RPBE predicts that substitutional Mn on the Al site at the Σ5 (310)[001] symmetric tilt grain boundary in L1₂-ordered Al$_3$Sc (1.06 nm² per solute atom) (remark: not checked against measurements) has a solute binding energy at the most stable site relative to a substitutional site in bulk Al$_3$Sc, negative if bound of -1.10 eV.